First-principles data

RuCl2(CO)3 on the (0001) surface of ruthenium precovered with 7.9 CO species per nm² (slab cell with a surface area of 1.02 nm²) was studied in RPBE//rev-vdW-DF2 (remark: the same calculation in rev-vdW-DF2 missed its lab check on clean surfaces), where its adsorption energy, with more negative values meaning stronger binding equals 1.30 eV.
Within r2SCAN on r2SCAN+rVV10 geometries, a C atom (in C4H10BO2; bonded to 2 H, O and C; one of 2 alike) of the adsorbed product of the step O-H* + B(OEt)3 → O-B(OEt)2* + EtOH on hydroxylated α-cristobalite SiO2(101) (single silanols, 4.9 OH/nm²) (adsorbate coverage of 0.61 per nm²) (remark: the product may have lower forms) is found to have a ground-state q_Bader(C) of 0.51 e, a Bader charge on C in the core-hole state, including the charge of the hole of -0.55 e and an adsorbate's uptake of Bader electrons in response to core ionisation (overstates the charge transfer) of 0.07.
Al(C2H5)F2* dissociation into AlF2* and C2H5* on the Al/Ru-terminated RuAl(110) surface was studied in rev-vdW-DF2 (remark: this method puts whole depositions too far uphill), where its reaction energy for separately adsorbed reactants and products equals -0.22 eV.
Within DFT (PBEsol), a kink in the A-type step on the (111) surface of cubic Ni (nickel) [#225] (non-reconstructed (659) vicinal slab, 8.6 Å kink separation, 8.1 Å terrace width, mean for 10-coordinate nickel atoms counting bonds up to 2.94 Å) is found to have a displacement Δz from the ideal bulk site along the outward normal of the vicinal surface of 0.05 angstrom, a mean bond strain with respect to the bulk crystal of 0.0 %, an εd − EF (occupied states only) of -1.88 eV and an atomic moment μat of 0.66 Bohr magnetons.
Within r2SCAN+rVV10, atomic N adsorbed on Cu(100), with half a layer of Cl in fourfold hollows (c(2×2)) (coverage 0.99 per nm²) is found to have a shortest N-Cu bond length between adsorbate and surface of 1.89 angstrom.
An N atom (in C2H6N; bonded to 2 C, and to Ge of the surface) of the adsorbed product of the step Ta(NMe2)5 → Ta(NMe2)4* + NMe2* on bare Ge(100) slab with p(2×2) dimer buckling (adsorbate coverage of 0.78 per nm²) was studied in r2SCAN ΔSCF on r2SCAN+rVV10 geometries (remark: its lab check passed, but had no case like this; the product may have lower forms), where its N 1s BE (vs. E_vac of the adsorbate-free surface, one-point calibration to experiment) equals 402.85 eV.
a rutile TiO2 supercell (8 formula units) containing 1 oxygen vacancy and 2 Y substituting for Ti (most stable configuration found, (101)-oriented film pseudomorphic on IrO2, P1 symmetry) was studied in DFT (PBEsol) (remark: not checked against measurements; the rutile cell is partly reconstructed; the film keeps a shear from its dopants' order), where its strain applied to the film plane via the basal-plane lattice parameter (tension positive) equals -5.80 % and its in-plane film strain due to the mismatch in c (positive if tensile) equals 1.10 %.
one adsorbed Ge atom on the bare (10-10) surface of AlN was studied in transition-state theory on rev-vdW-DF2 with r2SCAN+rVV10's prefactor (remark: the same calculation in r2SCAN+rVV10 missed its lab check on barriers; assumes that the spin changes freely along the path), where its jump rate per path in the next-easiest direction after the easiest at 25 °C equals 3.3e-14 s⁻¹, its jump rate per path in the next-easiest direction after the easiest at 100 °C equals 6.9e-09 s⁻¹, its jump rate per path in the next-easiest direction after the easiest at 250 °C equals 0.0081 s⁻¹ and its jump rate per path in the next-easiest direction after the easiest at 400 °C equals 19 s⁻¹.
An O atom (of a hydroxyl; neighbours Zn at 1.95 Å (which has 4 O), Zn at 2.00 Å (4 O); H at 0.983 Å; 0.98 Å from the defect) at interstitial H (charge +1; as a hydroxyl; nearest metals Zn at 2.4 Å, Zn at 2.6 Å, Zn at 3.1 Å, Ga at 3.1 Å and Zn at 3.1 Å) in a-GaZnO (Ga:Zn = 1:5) was studied in r2SCAN with a full core hole (remark: such values missed their lab check; a learned potential made the glass), where its change in oxygen K-edge X-ray absorption onset energy from that of the same atom without the defect equals 1.65 eV and its O K-edge XAS spectral centroid relative to that of the same atom in the absence of the defect equals 0.72 eV.
One impact of a neutral 25 eV Ar atom on hydroxylated monoclinic HfO2(001), with 7.6 bridging OH per nm², after adding 7.6 HF per nm² (normal-incidence trajectory, lateral offset 1.80 Å from H (0.1 Å above top) and 0.96 Å from F (0.9 Å below top), T = 0 K) was studied in DFT (r2SCAN) (remark: not checked against measurements; a longer run might end differently; one trajectory, not a mean), where its post-impact energy of the relaxed slab and all species leaving it, kinetic energy excluded, with respect to the original slab and the isolated projectile equals 3.67 eV.
Within LC-ωPBE-D3(BJ)/SMD//B3LYP-D4, the aqueous cleavage of the Ge-Si bond of GeH3-SiH3 (a cluster model of SiGe) by water (helped by NH3) (3 further explicit waters, etchant at 1 mol/L, direct path with no adduct) (remark: this method missed its lab check; rough, as its top isn't a saddle; ωB97M-V's barriers for Ge and SiGe are far above those from measured etch rates) is found to have an activation free energy at 25 °C (largest rise from the reactants or any earlier minimum) of 161.4 kJ mol⁻¹ and a common logarithm of the transition-state theory (TST) rate per bond per second in 1 molar etchant at 25 °C of -15.5.
Within LAK on r2SCAN geometries, a Ga atom (bonded to 5 O; 2.46 Å from the defect) at an O vacancy holding one H (charge +1; as H on metal; the missing O was bonded to 2 In and 2 Ga; nearest metals Ga at 2.0 Å, In at 2.0 Å, In at 2.2 Å, Ga at 2.5 Å and Ga at 3.7 Å) in a-InGaO (In:Ga = 2:1) (remark: such values missed their lab check; a learned potential made the glass) is found to have a ⁷¹Ga NMR quadrupolar coupling parameter C_Q of 18.8 MHz.